DFT results

## HfCuTlSe3 [Cmcm], temperature: 600, bands: hse06, doping: 19
r2SCAN's bands fitted to HSE06's (without spin-orbit coupling) results
HSE06 energy gap Eg of the underlying band structure (overlap taken as negative): 1.25 eV